With DFT-r2SCAN, we obtain for Zn substituting for Sc (next to 2 Se and 4 Te) in Ge2Sc2SeTe4 [Cm] (1 in 8) a substitution energy of 3.09 eV.

Calculations on an Al dopant on a Zn site (site 5 of 5) in ordered Mg0.375Zn0.625O [P3m1] (1/15 substitution) with DFT-PBE (remark: doubtful: it includes the strain energy of another functional's geometry) yield a substitution energy of -2.15 eV.